DFT results

Formula, System, Functional, Remark, Infrared intensity per cell for polarization perpendicular to the surface [km/mol]
α-cristobalite SiO2(101) surface with 4.9 single silanol groups per nm², "band of the skeletal bend at N bonded to two C, Hf and Mg (mixed with the Hf-N stretch of N bonded to two C, Hf and Mg; one mode per cell) at the reacting site after the step Mg-O-H* + Hf(NMe2)4 → Mg-O-Hf(NMe2)3* + HNMe2 (earlier: MgCp2 binds at O-H and loses Cp as CpH, then H2O replaces the grafted group's Cp with OH, releasing CpH), 1.6 nm² cell", PBEsol, not checked against measurements; the product may have lower forms, 1.9